- rhombohedral BiI3 in R-3: r2SCAN+rVV10 I quadrupolar coupling constant C_Q (absolute value) 686 MHz, highest I NQR frequency 206 MHz
- Ir5PdV2 in Amm2, no. 38: r²SCAN nearest-neighbour V–Ir distance 2.66 angstrom, shortest Ir–Ir bond length 2.68 angstrom, nearest-neighbour Ir–Pd distance 2.68 angstrom